First-principles data

| Crystal | Theory | Energy change from the start [eV] |
|---|---|---|
| Si: the Si(001) surface with 1 Cl and 2 H added, structure eaa5bb | r²SCAN | -1.50 |